Computed values

DFT-r2SCAN predicts that Tl₄MnS₃ (P3m1, no. 156) has a magnetization M of 0.0 μB per atom.
r2SCAN+rVV10 predicts that RbNaCrO₄ (P6₃, no. 173) has a bulk modulus B of 28 GPa.
DFT-r2SCAN predicts that YFeI (P-3m1, no. 164) has a mass density of 5.50 g/cc, an E_coh of 4.04 eV atom⁻¹ and a DOS at the Fermi level of 0.35 per eV per atom.
DFT-r2SCAN predicts that Hf₃Ni₂Be₇ (R-3m, no. 166) has a maximum local magnetic moment of 0.39 μB, a magnetization of 0.16 T, a spin polarization ratio at the Fermi energy (absolute value) of 20 % and an energy by which FM order is favored over the best competing order of 10 meV per magnetic atom.
DFT-r2SCAN predicts that Fe₆BeB₂ (I4/mcm, no. 140) has a V/N of 10 Å^3/atom.
DFT-r2SCAN gives LiCa₂H₄ (I4/mmm, no. 139) a maximum local magnetic moment of 0.11 μB, a magnetization of 0.14 T, a spin polarization ratio at the Fermi energy (absolute value) of 91 % and an energy by which FM order is favored over the best competing order of 70 meV per magnetic atom.
DFT-HSE06 gives NaBe2(BO3)F2 (C2) a V/N of 11 Å^3/atom.
DFT-r2SCAN predicts that LiYCoGa₅ (P4/nmm, no. 129) has a mass density of 6.53 g/cc, an E_coh of 3.47 eV atom⁻¹ and a DOS at the Fermi level of 0.387 per eV per atom.